Simulation summary

4H-silicon carbide, chromium-on-carbon substitution (Cr_C), at the 2a Wyckoff position with 4 Si nearest neighbours, average distance 1.89 Å by DD-RSH-CAM (remark: less sure for a partly filled d or f shell; a charge may not be stable; this method missed its lab check) => transition level above valence band (0/-1) 3.32 eV, transition level below conduction band (0/-1) 0.02 eV; vs measured: SiC (4H, P63mc): defect level below the conduction band 0.15 eV (for Cr, acceptor), defect level below the conduction band 0.74 eV (for Cr, acceptor)
zinc blende gallium phosphide in F4̄3m, No. 216, vacancy-vacancy pair (V_P–V_Ga), lowest-energy configuration for each charge state by DD-r2SCAN (remark: not checked against measurements) => transition level above valence band (+1/0) 0.43 eV, pressure coefficient of the transition level's height above the valence band (+1/0) -20 meV/GPa, pressure coefficient of the transition level's depth below the conduction band (+1/0) 3 meV/GPa
bixbyite In2O3 in Ia-3, N on O's site, in its lowest form at each charge by r²SCAN (remark: not checked against measurements) => transition level above valence band (+2/0) 0.66 eV, pressure coefficient of the transition level's height above the valence band (+2/0) -14 meV/GPa, pressure coefficient of the transition level's depth below the conduction band (+2/0) 48 meV/GPa
low quartz (silica), tin-magnesium pair (Sn_Si–Mg_Si), total magnetization (μB): 2 for q = +2, 1 for q = +1, metastable minimum for q = +1 by r²SCAN (remark: it has rearranged away from the named sites; the same atoms are lower as another defect; one charge would lose its carrier to a band; this method missed its lab check) => transition level above valence band (+2/+1) -0.40 eV, transition level below conduction band (+2/+1) 7.01 eV
cuprite cuprous oxide, phosphorus-on-copper substitution (P_Cu) by G0W0@r2SCAN + r2SCAN relaxation energies (remark: spin-orbit coupling matters here, and is left out; a doubtful quasiparticle; not converged with the cell's size; not checked against measurements) => transition level above valence band (+2/+1) -0.18 eV
gallium antimonide-I, arsenic in an interstitial position (Asᵢ) by HSE06 (remark: an unsure finite-size correction; a lower state may be missing; spin-orbit coupling matters here, and is left out; a charge may not be stable; this method missed its lab check) => transition level above valence band (+1/0) 0.51 eV, transition level below conduction band (+1/0) 0.36 eV, transition level above valence band (0/-1) 0.55 eV, transition level below conduction band (0/-1) 0.33 eV
sinoite (disilicon dinitride oxide), selenium-on-nitrogen substitution (Se_N) by G0W0@r2SCAN + r2SCAN relaxation energies (remark: an unsure finite-size correction; the host's gap may be too narrow; the carriers probably lie mostly on the host's atoms; not converged with the cell's size; not checked against measurements) => transition level above valence band (-1/-3) 6.41 eV
wurtzite indium nitride in P6₃mc, No. 186, molybdenum-on-indium substitution (Mo_In) by HSE06 + a hydrogenic model with r2SCAN's band mass (remark: an unsure finite-size correction; less sure for a partly filled d or f shell; this method missed its lab check) => transition level above valence band (+3/+2) 0.63 eV, transition level below conduction band (+3/+2) 0.05 eV, transition level above valence band (+2/+1) 0.66 eV, transition level below conduction band (+2/+1) 0.02 eV, transition level above valence band (+1/0) 0.68 eV, transition level below conduction band (+1/0) 0.00 eV